Calculated properties

According to DD-PBE0 on HSE06 geometries, the (Hf_{Si}–Mg_{Si}) defect complex in low quartz (SiO2) (charge -1, spin 1/2, about C1 symmetry, nucleus: Si with 4 O at 1.61 to 1.62 Å, 3.14 Å from the atom with the most spin) (remark: HSE06, which gave the structure, may spread the hole too far) has a spin density integrated over the atom's Voronoi cell of 0.000 electrons.

According to r2SCAN on HSE06 geometries, the (C_{N}–V_{B}) defect complex in h-BN (at the measured lattice, charge -1, spin 1/2, about C1 symmetry, nucleus: C with 2 B at 1.56 to 1.69 Å and 1 N at 1.59 Å, part of the defect and with the most spin) (remark: a lower, rearranged state exists) has a spin density integrated over the atom's Voronoi cell of 0.613 electrons.